{"formula": "cubic Cu", "sg": "Fm-3m, cubic", "case": "Mo_Cu-B_i pair, 108-site supercell, 2.01 Å apart, sharing 4 host neighbours, B beside 5 Cu", "xc": "DFT-r2SCAN", "remark": "not checked against measurements; the lone B has another site of nearly the same energy", "binding energy (positive if they attract) [eV]": 0.647}